{"compound": "aqueous oxidation of the Ge-Ge bond of Ge(OGeH3)(GeH3)2-GeH3 (a cluster model of germanium under its native oxide) by HO2⁻", "system": "3 further explicit waters, etchant at 1 mol/L, multistep oxidation", "method": "r2SCAN-D4/SMD//B3LYP-D4", "remark": "this method missed its lab check; no saddle was found, so a constrained structure stands in for it", "relative Gibbs energy of TS1 (Ge-O formation, 25 °C, separated reactants taken as zero) [kJ/mol]": 25.7}